DFT results

r²SCAN+rVV10 with HSE06 band edges gives the cubic ZnSe(100)/monoclinic NdS₂(100) heterointerface (remark: 4f levels left out) a valence band offset ΔEv (positive if lower in NdS₂) of 0.406 eV and a conduction band offset ΔEc (positive if lower in NdS₂) of 1.73 eV.
r²SCAN+rVV10 with HSE06 band edges gives the cubic KTaO₃(110)/cubic YPtSb(110) heterointerface a valence band offset ΔEv (positive if lower in YPtSb) of -3.84 eV and a conduction band offset ΔEc (positive if lower in YPtSb) of -1.05 eV.
r²SCAN+rVV10 with HSE06 band edges gives Fm-3m PrN(100) on I-42d CuGaS2(101) (remark: 4f levels left out) a valence band offset ΔEv (positive if lower in CuGaS₂) of 1.37 eV and a conduction band offset ΔEc (positive if lower in CuGaS₂) of -0.391 eV.
r²SCAN+rVV10 with HSE06 band edges gives the cubic BaF₂(110)/cubic CaSe(100) heterointerface a valence band offset ΔEv (positive if lower in CaSe) of -5.76 eV and a conduction band offset ΔEc (positive if lower in CaSe) of 0.226 eV.
r²SCAN+rVV10 with HSE06 band edges gives the tetragonal MgGeAs₂(110)/cubic Si(111) heterointerface a valence band offset ΔEv (positive if lower in Si) of -0.335 eV and a conduction band offset ΔEc (positive if lower in Si) of 0.0622 eV.
r²SCAN+rVV10 with HSE06 band edges gives the cubic PbS(110)/HfO₂(110) [Pca2₁] heterointerface a valence band offset ΔEv (positive if lower in HfO₂) of 2.90 eV and a conduction band offset ΔEc (positive if lower in HfO₂) of -2.70 eV.
r²SCAN+rVV10 with HSE06 band edges gives the tetragonal BaHBr(101)/cubic GaAs(110) heterointerface a valence band offset ΔEv (positive if lower in GaAs) of -1.75 eV and a conduction band offset ΔEc (positive if lower in GaAs) of 1.02 eV.
r²SCAN+rVV10 with HSE06 band edges predicts that the cubic MgAl₂O₄(111)/orthorhombic NiFe₂O₄(011) [spinel (111)] heterointerface, fit 3 has a valence band offset ΔEv (positive if lower in NiFe₂O₄) of -0.918 eV and a conduction band offset ΔEc (positive if lower in NiFe₂O₄) of 3.84 eV.